* H/Si(100)-(2×1) (1 H per dimer atom) vs a-SiO2 (OH density 4.1 nm⁻²), initial uptake of dicarbonyl(cyclopentadienyl)(ethyl)ruthenium with no inhibitor, precursor pressure at the surface 10 Pa: transition-state theory on r2SCAN+rVV10 (no better than guessing on published processes) (remark: this method missed its lab check on sticking probabilities; first steps on ideal surfaces, not a film's selectivity; one patch of a glass that a learned potential made; the slab has a lower form; this approach missed its lab check on selectivity; uptake on SiO2 is rough) log10 of the uptake rate on H-terminated Si normalized to that on SiO2 at 150 °C -14.3, log10 of the uptake rate on H-terminated Si normalized to that on SiO2 at 250 °C -11.4, log10 of the uptake rate on H-terminated Si normalized to that on SiO2 at 350 °C -9.5